Calculated properties

| crystal | space group | method | remark | result |
|---|---|---|---|---|
| Os2FeO6 | C2, #5 | r²SCAN+U | - | maximum local magnetic moment 3.62 Bohr magnetons; magnetisation μ_0M 0.50 T; Fermi-level spin polarization magnitude 14 %; energy gain of the FM state over the most stable alternative spin configuration 27.6 meV per magnetic atom |
| AcEuO3 | Pnma, #62 | r2SCAN | - | maximum local magnetic moment 5.94 Bohr magnetons; magnetisation μ_0M 0.84 T; energy gain of the FM state over the most stable alternative spin configuration 2 meV per magnetic atom |
| Ba2CuTcO6 | Fm-3m | r2SCAN | the magnetic order is undecided | maximum local magnetic moment 0.37 Bohr magnetons; magnetisation μ_0M 0.00 T; Fermi-level spin polarization magnitude 100 %; energy gain of the FM state over the most stable alternative spin configuration -2 meV per magnetic atom |
| Ca2NiCoO6 | P21/c | r2SCAN | the magnetic order is undecided | maximum local magnetic moment 0.92 Bohr magnetons; magnetisation μ_0M 0.00 T; energy gain of the FM state over the most stable alternative spin configuration -2.8 meV per magnetic atom |